Simulation summary

compound, space group, case, method, remark, result
Sr3Zn3Bi2AsH3, R3, -, DFT (r2SCAN), -, effective mass of electrons 0.10 m0
Ti2WIn, P4/mmm, -, PET-OMat-S (machine-learned potential), -, GH 68.79 GPa; Young's modulus (Voigt–Reuss–Hill average) 175.6 GPa; single-crystal elastic constant C11 232.9 GPa; single-crystal elastic constant C12 105.3 GPa; single-crystal elastic constant C13 88.54 GPa; single-crystal elastic constant C33 168.8 GPa
V2Ni2PtPd, Pmm2, -, DFT-LDA, -, theoretical band gap Eg 0.00 eV
IrRhSrGe2, "I-4m2, No. 119", -, DFT (PBEsol), -, min. optical phonon freq. at Γ (imag. as negative) 120.7 cm^-1; phonon contribution to the basal-plane electrical resistivity at 300 K 23.61 μΩ·cm; c-axis electron-phonon resistivity at 300 K 10.49 μΩ·cm; λ 0.220; electronic MFP λe (T = 300 K) 13.44 nm
Ti2AgPdGa2, P-6m2, at 12 GPa, PET-OMAD-S (machine-learned potential), -, min. optical phonon freq. at Γ (imag. as negative) 63.94 cm^-1
In2ZnGeN4, "I-42m, No. 121", -, DFT (PBEsol), -, theoretical band gap Eg 0.42 eV
Mo2TiZrSi4, "Pm, No. 6", -, PET-MAD-S 1.6 (machine-learned potential), doubtful: it relaxed to a cell whose proportions differ from the given one's by over 8%, GH 99.13 GPa; Young's modulus (Voigt–Reuss–Hill average) 249.8 GPa; Voigt-Reuss-Hill Poisson ratio ν_VRH 0.260; vL (polycrystal) 7.053 km s⁻¹; shear sound speed (polycrystalline) 4.019 km s⁻¹; Debye temperature from elastic wave velocities 539.3 K
RbSbO2, "C2/c, No. 15", -, DFT (r2SCAN), -, average volume per atom 21.1 Å3/atom
Al4N3P, P-43m, -, r²SCAN+D3(BJ)-ATM, -, average volume per atom 12.5 Å3/atom
CoZr2Si2, "Immm, No. 71", lattice parameters set to Zr2PdSi2 values, DFT (r2SCAN), -, density of states N(E) averaged over approximately EF ± 0.2 eV 0.662 states/eV per atom
SnGe3S8, "P1, No. 1", -, PET-MAD-S 1.6 (machine-learned potential), -, E_form -0.33 eV per atom
Al2GaPAs2, "P3m1, No. 156", pressurized to 1 GPa, DFT (PBEsol), without LO-TO splitting, highest Γ-point phonon frequency 427 cm^-1
CdMgO2, "R3m, No. 160", "(0001) biaxial strain, ε = +2.4%", hybrid DFT (HSE06), -, theoretical band gap Eg 2.18 eV
Sr2STe, "P4/mmm, No. 123", lattice parameters set to Ba2STe values, PET-OMAD-S+D3(BJ) (machine-learned potential), -, min. optical phonon freq. at Γ (imag. as negative) -40.15 cm^-1
Rh2MoW, "Cmmm, No. 65", -, DFT (r2SCAN), -, ρ(300 K) 7.3 μΩ·cm
ScSiSe3, "R-3, No. 148", -, HSE06+D3(BJ), -, average volume per atom 22.9 Å3/atom